Simulation summary

V2Ru2Ga in Cmcm, (001) surface, 8.3 Å film by HSE (remark: doubtful: it includes the strain energy of another functional's geometry) -> surface energy 2.63 J/m²